Q: What does evGW0@r2SCAN give for W2Se3Te (No. 156) ((0001) in-plane biaxial strain of +1.5%)?
A: The computed band gap is 1.05 eV.